crystal  system  method  remark  result
C₂H₄ on a (2×1)-O overlayer at threefold hollows on Mo(110), θ_O = 1/2 ML  molecular adsorption, coverage 0.89 nm⁻²  r2SCAN+rVV10  a bond of the surface opens  sum of the net atomic Bader charges over the adsorbate -0.59 e; work function change upon adsorption -0.34 eV
Ta(NH₃)Cl adsorbed on the N termination of epsilon-TaN(101̄1)  -  rev-vdW-DF2  some starts fell apart, so it may be short-lived  Bader net charge Q_ads 0.86 e; ΔΦ_ads at an area of 1.12 nm² per adsorbate -0.57 eV; highest adsorbate normal-mode frequency (harmonic approximation) 3431 cm⁻¹
AlH(CH3) adsorbed on Al-terminated θ-CuAl2(001) precovered with 2.2 acac per nm²  1.83 nm² cell, acac: acetylacetonate  rev-vdW-DF2  the surface itself rearranges; the layer has a lower arrangement that the search missed  Bader net charge Q_ads 0.46 e; adsorption-induced work function change -0.25 eV; highest adsorbate normal-mode frequency (harmonic approximation) 3012 cm⁻¹
Mo(OH)Cl₄ adsorbed on the Si-terminated Mo₃Si(110) surface  -  rev-vdW-DF2  -  Bader net charge Q_ads -1.67 e; ΔΦ_ads at an area of 1.35 nm² per adsorbate 0.77 eV; highest adsorbate normal-mode frequency (harmonic approximation) 3572 cm⁻¹
SiCl₃ on Rh(211)  -  rev-vdW-DF2  some starts fell apart, so it may be short-lived  Bader net charge Q_ads 0.04 e; ΔΦ_ads at an area of 1.07 nm² per adsorbate 0.01 eV; highest adsorbate normal-mode frequency (harmonic approximation) 434 cm⁻¹
β-Si₃N₄(0001) with 6.0 F and 6.0 NH per nm² and adsorbed HfF₄  molecular adsorption, coverage 0.67 nm⁻²  r2SCAN+rVV10  -  sum of the net atomic Bader charges over the adsorbate -0.02 e; adsorption-induced vacuum level shift 0.44 eV
SiH(CH₃)₂ on Pt(111)  -  rev-vdW-DF2  some starts fell apart, so it may be short-lived  Bader net charge Q_ads 0.60 e; ΔΦ_ads at an area of 1.29 nm² per adsorbate -0.44 eV; highest adsorbate normal-mode frequency (harmonic approximation) 3006 cm⁻¹
PH₃ adsorbed on amorphous SiO₂ with 4.1 F per nm²  molecular adsorption, coverage 0.69 nm⁻²  r2SCAN+rVV10  one small patch, and a learned potential made the glass; the surface is metastable, as it has a lower form  sum of the net atomic Bader charges over the adsorbate 0.03 e; adsorption-induced vacuum level shift -0.06 eV
InMe3 adsorbed on hydroxylated bixbyite Y2O3(111), with 3.1 bridging OH per nm²  molecular adsorption, coverage 0.52 nm⁻²  r2SCAN+rVV10  -  sum of the net atomic Bader charges over the adsorbate -0.14 e; adsorption-induced vacuum level shift 0.36 eV
SiH₂F adsorbed on the Si-terminated NiSi₂(111) surface  -  rev-vdW-DF2  -  Bader net charge Q_ads 0.04 e; ΔΦ_ads at an area of 1.15 nm² per adsorbate 0.19 eV; highest adsorbate normal-mode frequency (harmonic approximation) 2141 cm⁻¹
HCO* on TiSi₂(131) (C54 phase, Si/Ti termination, cell with a < b < c)  -  rev-vdW-DF2  -  Bader net charge Q_ads -1.46 e; ΔΦ_ads at an area of 1.11 nm² per adsorbate 0.24 eV; highest adsorbate normal-mode frequency (harmonic approximation) 2578 cm⁻¹
AlMe3 adsorbed on the bare palladium (111) surface  molecular adsorption, coverage 0.95 nm⁻²  r2SCAN+rVV10  partly dissociated, with a bond stretched by over 18%  sum of the net atomic Bader charges over the adsorbate 0.94 e; work function change upon adsorption -0.71 eV
CHCCHC(C)CHC on Ru(101̄1)  -  rev-vdW-DF2  -  Bader net charge Q_ads -1.75 e; ΔΦ_ads at an area of 0.93 nm² per adsorbate -0.71 eV; highest adsorbate normal-mode frequency (harmonic approximation) 3043 cm⁻¹
MoF₆ on O-terminated TiN(111), with 1 ML O in the next-layer N sites and 1/3 of the O atoms capped by H  molecular adsorption, coverage 1.08 nm⁻²  r2SCAN+rVV10  an idealized termination; a bond of the surface opens  sum of the net atomic Bader charges over the adsorbate -1.41 e; work function change upon adsorption 2.27 eV; adsorbate magnetic moment, Hirshfeld spin analysis, magnitude 0.90 Bohr magnetons
Mo(HCl)(NH) adsorbed on the Mo/N-terminated (001) surface of β-Mo₂N  -  rev-vdW-DF2  some starts fell apart, so it may be short-lived  Bader net charge Q_ads -0.28 e; ΔΦ_ads at an area of 1.08 nm² per adsorbate -0.81 eV; highest adsorbate normal-mode frequency (harmonic approximation) 3378 cm⁻¹
SiH₄ on unpassivated, bare Re(0001)  molecular adsorption, coverage 0.95 nm⁻²  r2SCAN+rVV10  partly dissociated, with a bond stretched by over 18%  sum of the net atomic Bader charges over the adsorbate -0.31 e; work function change upon adsorption -0.37 eV
CHCHCHC(C)C/NiSi(111) with mixed Ni/Si termination  -  rev-vdW-DF2  -  Bader net charge Q_ads -3.65 e; ΔΦ_ads at an area of 1.16 nm² per adsorbate -0.35 eV; highest adsorbate normal-mode frequency (harmonic approximation) 3022 cm⁻¹
CF₂C(O)CC(CF)O on Cu(111)  -  rev-vdW-DF2  -  Bader net charge Q_ads -1.28 e; ΔΦ_ads at an area of 1.41 nm² per adsorbate 0.55 eV; highest adsorbate normal-mode frequency (harmonic approximation) 1589 cm⁻¹
SiH2I2 adsorbed on bare W(110)  coverage 0.88 per nm², intact  r2SCAN+rVV10  at best metastable, as a reacted form is lower in r2SCAN+rVV10  sum of the net atomic Bader charges over the adsorbate -0.83 e; work function change upon adsorption -0.38 eV
ZrCl4 adsorbed on amorphous Si2N2O with 1.7 NH2, 3.4 OH and 3.4 NH per nm²  coverage 0.85 per nm², intact  r2SCAN+rVV10  one small patch, and a learned potential made the glass; the surface is metastable, as it has a lower form  sum of the net atomic Bader charges over the adsorbate -0.12 e; adsorption-induced vacuum level shift 1.15 eV
SiH₄/NiO(100) adsorption system with a bare substrate  molecular adsorption, coverage 0.73 nm⁻²  r2SCAN+rVV10  no Hubbard U  sum of the net atomic Bader charges over the adsorbate 0.30 e; adsorption-induced vacuum level shift 0.21 eV; adsorbate magnetic moment, Hirshfeld spin analysis, magnitude 0.02 Bohr magnetons
CH₂CH adsorbed on Si-terminated IrSi(011) (axes b < a < c)  -  rev-vdW-DF2  -  Bader net charge Q_ads -1.28 e; ΔΦ_ads at an area of 1.57 nm² per adsorbate -0.14 eV; highest adsorbate normal-mode frequency (harmonic approximation) 3006 cm⁻¹
CH₂CCH adsorbed on the Si-terminated TaSi₂(101̄2) surface  -  rev-vdW-DF2  the surface itself rearranges  Bader net charge Q_ads -1.98 e; ΔΦ_ads at an area of 1.53 nm² per adsorbate -0.27 eV; highest adsorbate normal-mode frequency (harmonic approximation) 2948 cm⁻¹
EtSH adsorbed on bare Ta(110)  coverage 0.81 per nm², intact  r2SCAN+rVV10  at best metastable, as a reacted form is lower in r2SCAN+rVV10  sum of the net atomic Bader charges over the adsorbate -0.34 e; work function change upon adsorption -0.86 eV
AlClF/NiAl(110) with mixed Al/Ni termination  -  rev-vdW-DF2  -  Bader net charge Q_ads 0.16 e; ΔΦ_ads at an area of 0.94 nm² per adsorbate 0.43 eV; highest adsorbate normal-mode frequency (harmonic approximation) 569 cm⁻¹
Ti(OMe)4 adsorbed on bare Si(100), with buckled dimers (p(2×2))  coverage 0.85 per nm², intact  r2SCAN+rVV10  -  sum of the net atomic Bader charges over the adsorbate -0.47 e; adsorption-induced vacuum level shift -1.31 eV
Ti(NMe2)4 adsorbed on a free monolayer of WSe2  molecular adsorption, coverage 0.66 nm⁻²  r2SCAN+rVV10  -  sum of the net atomic Bader charges over the adsorbate 0.00 e; adsorption-induced vacuum level shift -0.16 eV
MoO₂Br on the Si-terminated tetragonal MoSi₂(112) surface at an initial O coverage of 12.1 atoms/nm²  periodic surface cell of 1.24 square nanometres  rev-vdW-DF2  the surface itself rearranges; the layer has a lower arrangement that the search missed; may include a further rebuilding of the surface  Bader net charge Q_ads -0.76 e; adsorption-induced work function change 0.04 eV; highest adsorbate normal-mode frequency (harmonic approximation) 1000 cm⁻¹
BF3 adsorbed on hydroxylated monoclinic HfO2(-111), with 2.3 terminal OH, 2.3 bridging OH and 2.3 H2O per nm²  coverage 0.76 per nm², intact  r2SCAN+rVV10  a bond of the surface opens  sum of the net atomic Bader charges over the adsorbate -0.02 e; adsorption-induced vacuum level shift 0.40 eV
SiH(NMe2)3 adsorbed on hydroxylated anatase TiO2(001), with 4.7 terminal OH per nm²  molecular adsorption, coverage 0.78 nm⁻²  r2SCAN+rVV10  the real surface's reconstruction is left out; at best metastable, as a reacted form is lower in r2SCAN+rVV10  sum of the net atomic Bader charges over the adsorbate 0.17 e; adsorption-induced vacuum level shift -1.08 eV
Ge(100)-(2×1) with one Cl on each dimer atom and adsorbed W(CO)₆  molecular adsorption, coverage 0.78 nm⁻²  r2SCAN+rVV10  -  sum of the net atomic Bader charges over the adsorbate -0.03 e; adsorption-induced vacuum level shift -0.03 eV
surface-bound SiH₂CH₃ on silicon-terminated tetragonal WSi₂(112)  -  rev-vdW-DF2  some starts fell apart, so it may be short-lived  Bader net charge Q_ads 0.13 e; ΔΦ_ads at an area of 1.24 nm² per adsorbate -0.15 eV; highest adsorbate normal-mode frequency (harmonic approximation) 3022 cm⁻¹